First-principles data

rev-vdW-DF2 predicts that Mo(C6H6)2 adsorbed on the Mo(110) surface precovered with 11.4 × 10^14 H atoms/cm² (1.75 nm² cell) has a shortest C-Mo distance (adsorbate C, surface Mo) of 2.26 angstrom, a maximum Mo–C bond distance in the adsorbate of 2.49 angstrom and a longest C-C bond length in the adsorbate of 1.48 angstrom.
B2GP-PLYP-D3(BJ)//ωB97X-D3(BJ) predicts that gaseous ZnMe(OPh) (name: methyl(phenoxo)zinc) (remark: not checked against measurements) has an ionisation energy (vertical) of 7.93 eV, an adiabatic ionization energy (AIE) of 7.67 eV, an adiabatic electron affinity (EA_a) of 0.22 eV and a vertical electron detachment energy of the anion of 1.44 eV.
r²SCAN gives Pd2Y3 [R-3] (remark: a lower, magnetic state may exist) an a-axis length of the hexagonal cell of 8.771 angstrom and a c-axis length of the hexagonal unit cell of 16.571 angstrom.
ωB97X-D3(BJ) predicts that gaseous Ni(C2H4)(CO)3⁺ (doublet, cation of: tricarbonyl(ethylene)nickel) has a minimum Hirshfeld spin population of an individual coordinated CO of 0.00 and a maximum Hirshfeld spin population on a single CO ligand of 0.03.
rev-vdW-DF2 predicts that SiO(ads) on Si-terminated t-MoSi2(112) (O precoverage = 14.5 nm⁻²) (1.24 nm² cell) (remark: this method missed its lab check on clean surfaces; the surface itself rearranges; the layer rearranges into a higher form than its reference, and a lower one may exist; the layer has a lower arrangement that the search missed; may include a further rebuilding of the surface) has an E_ads (negative if bound) of -1.32 eV and a ΔΔE_ads vs. clean surface (positive = weaker binding) of 1.13 eV.
PBEsol on rescaled r2SCAN geometries predicts that a free-standing 0.43 nm diameter [100] nanowire of CuAl2 [I4/mcm] (6 atoms per repeat, as Al4Cu2) (remark: this method missed its lab check on elements' work functions; partly reconstructed from the ideal cut) has an electron work function of 4.39 eV.
r2SCAN+rVV10 gives the reaction PH3(g) → PH2* + H* (dissociative adsorption) at the two atoms of one dimer (bare Si and bare Si) on clean Si(001)-2×1, with one Ga atom just under the site (2.36 nm² cell) (remark: this method missed its lab check on barriers) an ETS relative to separated reactants of -0.56 eV and a reverse activation energy of 1.76 eV.
r2SCAN + Boltzmann transport gives beta-CuPd (remark: this method missed its lab check) a carrier mean free path of the electrons at 295 K, as the ρλ product over the electron-phonon resistivity of 26.0 nm and a current-weighted electron MFP at 295 K of 34.0 nm.
r2SCAN+rVV10 predicts that HfO2 (Pca2₁) doped with Ce at 6.25% of the cation sublattice ((111) film at +3% biaxial strain, one quasi-random Hf30Ce2O64 cell, uniform polarization reversal through the tetragonal structure) (remark: not checked against measurements; the tetragonal structure is distorted) has a polarisation switching barrier of 34.1 meV per formula unit, an end-point energy difference of the switching path (final minus initial) at fixed dopant arrangement of -5.6 meV per formula unit, a c-axis spontaneous polarization, half the polarization change on switching of 41.9 μC/cm2 and a spontaneous polarization along the film normal of 23.6 μC/cm2.
transition-state theory on optB88-vdW//r2SCAN+rVV10 gives the reaction O-H* + MoCl5 → O-MoCl4* + HCl at a full inhibitor layer of aniline (bound by aniline + OH* → C6H6N* + H2O; 4.2 per nm²), less one molecule per cell, on amorphous HfO2 with 6.7 OH per nm² (1.19 nm² cell, gas at 10 Pa) (remark: not checked against measurements; its electronic state is in doubt; one patch of a glass that a learned potential made; other bonds change too; with estimated vibrations) a log10 of net reaction events per site per second at 250 °C, disregarding competing reactions of 4.1, a log10 of net reaction events per site per second at 400 °C, disregarding competing reactions of 3.7 and a log10 of net reaction events per site per second at 550 °C, disregarding competing reactions of 2.8.
B2GP-PLYP-D3(BJ)//ωB97X-D3(BJ) predicts that the gas-phase dissociative electron attachment e⁻ + TiCpCl3 → TiCl3⁻ + Cp (remark: not checked against measurements) has a 0 K thermochemical limit for the reaction of 1.52 eV.
RPBE//rev-vdW-DF2 gives CH(ad) + O(ad) → C(ad) + OH(ad) on (111)-oriented Ni an activation barrier from reactants adsorbed at infinite separation of 1.88 eV.